[r²SCAN] MgCuAs (P4/nmm, tetragonal): mean atoms-in-molecules (AIM) basin volume for Mg = 6.1 Å^3, mean atoms-in-molecules (AIM) basin volume for Cu = 13.8 Å^3, mean atoms-in-molecules (AIM) basin volume for As = 29.3 Å^3
[r²SCAN] Ba2MgIrO6 (Fm-3m, cubic): mean atoms-in-molecules (AIM) basin volume for Ba = 20.9 Å^3, mean atoms-in-molecules (AIM) basin volume for Mg = 4.7 Å^3, mean atoms-in-molecules (AIM) basin volume for Ir = 10.3 Å^3, mean atoms-in-molecules (AIM) basin volume for O = 12.5 Å^3